Simulation summary

When a neutral Ta vacancy in NiTa₃ (Pm3̄n) (32-atom cell, Ni-rich growth conditions) is calculated with PBEsol, the formation energy E_f is 2.45 eV.
When a neutral Ge interstitial in FeY₄Ge₈ (Pmm2) (26-site supercell, all Δμ = 0 relative to the elemental phases) is calculated with r²SCAN+rVV10 (remark: doubtful: it includes the strain energy of another functional's geometry), the formation energy E_f is 0.64 eV.